Simulation summary

At the r2SCAN+rVV10 level, monoclinic Be₂GeN₄Si (space group #7) shows a ρ_calc of 4.16 g/cm3, a signed distance to the hull of all other phases (positive above) of 3 meV/atom and a crystal binding energy relative to isolated atoms of 5.62 eV per atom. At the DFT-HSE06 level, corundum-type thallium(III) oxide shows a ρ_calc of 10.70 g/cm3 and a signed distance to the hull of all other phases (positive above) of 30 meV/atom. Measurements on Tl2O3 (Ia-3) find a density of 10.2 g/cm³. According to r2SCAN+U, triclinic strontium nickel oxide (Sr₁₈Ni₁₃O₄₂) (space group #1) has a ρ_calc of 5.40 g/cm3 and a signed distance to the hull of all other phases (positive above) of 22 meV/atom. According to DFT-r2SCAN, TlFe2Se2 (space group Cmcm) has a ρ_calc of 7.22 g/cm3, a signed distance to the hull of all other phases (positive above) of 28 meV/atom and a crystal binding energy relative to isolated atoms of 3.66 eV per atom. At the r2SCAN+U level, triclinic CoO₈P₂SrZn (space group #2) shows a ρ_calc of 4.32 g/cm3 and a signed distance to the hull of all other phases (positive above) of 10 meV/atom. According to HSE06+D3, monoclinic GeSeTe (space group #11) has a ρ_calc of 6.19 g/cm3 and a signed distance to the hull of all other phases (positive above) of 71 meV/atom. Measurements on GeSeTe (β) find a density of 5.2 g/cm³ (phase obtained by shock compression). At the revTPSS level, Ta4CoC2 (space group Cmcm) shows a ρ_calc of 14.73 g/cm3 and a DOS at the Fermi level of 0.61 per eV per atom. At the DFT-PBEsol level, Mn2AlB2 MAB phase (space group Cmmm) shows a ρ_calc of 5.94 g/cm3, a signed distance to the hull of all other phases (positive above) of -79 meV/atom and a DOS at the Fermi level of 0.38 per eV per atom. At the DFT-r2SCAN level, cubic scandium iridium silicide (Sc₄Ir₇Si₆) (space group #229) shows a ρ_calc of 10.89 g/cm3, a signed distance to the hull of all other phases (positive above) of -29 meV/atom, a crystal binding energy relative to isolated atoms of 6.66 eV per atom and a DOS at the Fermi level of 0.37 per eV per atom. According to DFT-r2SCAN, tetragonal intermetallic MgPt₈ (space group #139) has a ρ_calc of 19.23 g/cm3, a signed distance to the hull of all other phases (positive above) of 16 meV/atom, a crystal binding energy relative to isolated atoms of 5.53 eV per atom and a DOS at the Fermi level of 0.91 per eV per atom. At the DFT-r2SCAN level, tetragonal strontium manganese oxide (Sr₅Mn₅O₁₃) (space group #83) shows a ρ_calc of 5.44 g/cm3, a signed distance to the hull of all other phases (positive above) of 8 meV/atom and a crystal binding energy relative to isolated atoms of 5.31 eV per atom. According to DFT-r2SCAN, tetragonal pentavanadium trisilicide (space group #140) has a ρ_calc of 5.48 g/cm3, a signed distance to the hull of all other phases (positive above) of -74 meV/atom, a crystal binding energy relative to isolated atoms of 5.29 eV per atom and a DOS at the Fermi level of 0.58 per eV per atom. In the lab, it shows a density of 5.27 g/cm³. According to DFT-r2SCAN, orthorhombic magnesium indium sulfide (space group #74) has a ρ_calc of 4.07 g/cm3, a signed distance to the hull of all other phases (positive above) of -7 meV/atom and a crystal binding energy relative to isolated atoms of 3.66 eV per atom. Measurements on MgIn2S4 (spinel, Fd-3m) find a density of 4.132 g/cm³ (X-ray density). According to DFT-r2SCAN, tetragonal praseodymium disilicide (space group #141) has a ρ_calc of 5.15 g/cm3 and a DOS at the Fermi level of 0.457 per eV per atom. In the lab, PrSi2 (I41/amd) shows a density of 5.64 g/cm³ (β, X-ray). At the DFT-r2SCAN level, orthorhombic Cu₂GeS₂Se (space group #44) shows a ρ_calc of 4.91 g/cm3, a signed distance to the hull of all other phases (positive above) of 2 meV/atom, a crystal binding energy relative to isolated atoms of 3.73 eV per atom and a DOS at the Fermi level of 0.01 per eV per atom. At the DFT-r2SCAN level, orthorhombic intermetallic Ti₂TaSn (space group #63) shows a ρ_calc of 9.15 g/cm3, a signed distance to the hull of all other phases (positive above) of -5 meV/atom and a DOS at the Fermi level of 0.86 per eV per atom. At the DFT-r2SCAN level, Zr2CN (space group R-3m) shows a ρ_calc of 6.88 g/cm3, a signed distance to the hull of all other phases (positive above) of 7 meV/atom, a crystal binding energy relative to isolated atoms of 7.46 eV per atom and a DOS at the Fermi level of 0.25 per eV per atom. According to DFT (LDA), monoclinic C₃Sc₆Se₂ (space group #12) has a ρ_calc of 4.30 g/cm3, a signed distance to the hull of all other phases (positive above) of -11 meV/atom and a DOS at the Fermi level of 0.59 per eV per atom. According to DFT-r2SCAN, orthorhombic yttrium gallium telluride (Y₃GaTe₂) (space group #71) has a ρ_calc of 5.76 g/cm3, a signed distance to the hull of all other phases (positive above) of 19 meV/atom, a crystal binding energy relative to isolated atoms of 4.61 eV per atom and a DOS at the Fermi level of 0.26 per eV per atom. According to r2SCAN+rVV10, triclinic Ag₂BInSe₄ (space group #1) has a ρ_calc of 5.97 g/cm3 and a crystal binding energy relative to isolated atoms of 3.57 eV per atom. According to DFT-r2SCAN, HfTiO4 (space group P2/c) (no spin) has a ρ_calc of 7.26 g/cm3 and a crystal binding energy relative to isolated atoms of 7.28 eV per atom. Experimentally, HfTiO4 (Pbcn) has a density of 7.21 g/cm³. At the DFT-r2SCAN level, pyrochlore cerium zirconate shows a ρ_calc of 6.15 g/cm3, a signed distance to the hull of all other phases (positive above) of -40 meV/atom and a crystal binding energy relative to isolated atoms of 7.33 eV per atom. Experimentally, it has a density of 6.18 g/cm³ (pyrochlore). According to DFT-HSE06, orthorhombic GePSc₂ (space group #63) has a ρ_calc of 4.24 g/cm3 and a signed distance to the hull of all other phases (positive above) of 8 meV/atom. According to DFT-r2SCAN, L21 Ag₂GdIn has a ρ_calc of 9.47 g/cm3, a signed distance to the hull of all other phases (positive above) of -16 meV/atom, a crystal binding energy relative to isolated atoms of 3.41 eV per atom and a DOS at the Fermi level of 0.33 per eV per atom. At the r2SCAN+rVV10 level, Zn3SeS2 (space group Cc) shows a ρ_calc of 4.62 g/cm3, a signed distance to the hull of all other phases (positive above) of 6 meV/atom and a crystal binding energy relative to isolated atoms of 3.24 eV per atom. At the DFT-r2SCAN level, BaZn (space group Pnma) shows a ρ_calc of 4.83 g/cm3, a signed distance to the hull of all other phases (positive above) of 12 meV/atom, a crystal binding energy relative to isolated atoms of 1.93 eV per atom and a DOS at the Fermi level of 0.90 per eV per atom. According to r2SCAN+rVV10, orthorhombic silver zinc indium selenide (AgZn₂InSe₄) (space group #31) has a ρ_calc of 5.58 g/cm3, a signed distance to the hull of all other phases (positive above) of 13 meV/atom and a crystal binding energy relative to isolated atoms of 3.15 eV per atom. According to r2SCAN+D4, rhombohedral Ge₂Se₃ (space group #166) has a ρ_calc of 5.70 g/cm3, a signed distance to the hull of all other phases (positive above) of 85 meV/atom and a DOS at the Fermi level of 0.44 per eV per atom. At the DFT-r2SCAN level, rhombohedral gallium vanadium oxide (Ga₃VO₇) (space group #160) shows a ρ_calc of 4.73 g/cm3, a signed distance to the hull of all other phases (positive above) of 22 meV/atom and a crystal binding energy relative to isolated atoms of 5.21 eV per atom. According to r2SCAN+U, trigonal sodium cobalt aluminum oxide (Na₃Co₂AlO₆) (space group #164) has a ρ_calc of 4.59 g/cm3 and a signed distance to the hull of all other phases (positive above) of 10 meV/atom. At the DFT-r2SCAN level, low-temperature covellite (copper(II) sulfide) shows a ρ_calc of 4.74 g/cm3, a signed distance to the hull of all other phases (positive above) of 8 meV/atom, a crystal binding energy relative to isolated atoms of 3.71 eV per atom and a DOS at the Fermi level of 0.28 per eV per atom. When CuS (P63/mmc) is measured, the cohesive energy is 670.2 kJ/mol (standard enthalpy of atomisation at 298 K). When CuS (covellite, P63/mmc) is measured, the density is 4.7 g/cm³. According to DFT-r2SCAN, tetragonal uranium nickel silicide (UNi₂Si₂) (space group #139) has a ρ_calc of 9.15 g/cm3, a signed distance to the hull of all other phases (positive above) of -87 meV/atom, a crystal binding energy relative to isolated atoms of 5.52 eV per atom and a DOS at the Fermi level of 0.56 per eV per atom.